RPBE on r²SCAN+rVV10 geometries predicts that a zero-bias MIM junction of FE ZrO₂(001) (Pca2_1) with Rh(111) on both sides (sharp-interface monodomain model, 8 cation planes, fcc Rh strained to the film's in-plane cell, cubic fluorite reference for P) (remark: the same calculation in r2SCAN+rVV10 missed its lab check; includes any change in the interface's bonding) has a Φn(P away from electrode) − Φn(P toward electrode) of -0.66 eV.